Simulation summary

MgZn4O8 [F-43m, no. 216] (cell parameters taken from MgMn4O8) was studied in LDA (remark: doubtful), where its DOS within ~0.4 eV of EF equals 1.106 states/eV per atom.